Simulation summary

- Se in Pm-3m: LDA (remark: doubtful: it includes the strain energy of another functional's geometry) relative energy E$_{rel}$ (reference: P3121 structure) 72.58 meV/atom
- TiO2 in P6222: PBEsol (remark: doubtful: it includes the strain energy of another functional's geometry) relative energy E$_{rel}$ (reference: P3121 structure) -0.06 meV/atom